Computed values

Cl dopant at the O site of amorphous Ga-Zn-O with cation ratio Ga:Zn = 1:2, O site originally coordinated by Ga (1.85 Å) and three Zn (2.01, 2.01 and 2.10 Å); DFT-r2SCAN (remark: a learned potential made the glass; not checked against measurements; one site in one model; one of its charges may have a lower form; may include the glass's own relaxation; the ion has left its site, so it's more like an interstitial near a neutral vacancy; includes a lasting rearrangement of the glass); transition level (+/-) below Ec -0.33 eV
free-standing hexagonal BN monolayer with one B atom replaced by Zr; dielectric-dependent range-separated hybrid r2SCAN (remark: the conduction band edge is a weakly bound state; such values missed their lab check); donor ionization energy (+/0) 4.53 eV